DFT results

Within r2SCAN meta-GGA, RbGaHf2O6 (P4/mmm) (at 5 GPa) is found to have a cell volume per atom of 14.0 Å³/atom.
LiCu2F4 (No. 227) (on the lattice of LiAg2F4) was studied in DFT (PBEsol), where its density of states N(E) averaged over approximately EF ± 0.4 eV equals 0.801 states/eV per atom, its DOS spin polarization near EF equals -84.11 % and its maximum local spin moment equals 0.425 Bohr magnetons.
Within HSE06 hybrid DFT, Ga2Al2BAs5 (No. 8) (Cm order with 58% unlike pairs) is found to have a calculated energy gap of 1.51 eV.
In the lab, MnBr2 (CdI2 type, P-3m1) shows an ordered moment of 5 μB (for Mn). MnBr2 (No. 12) was studied in EV93, where its maximum local spin moment equals 4.460 Bohr magnetons.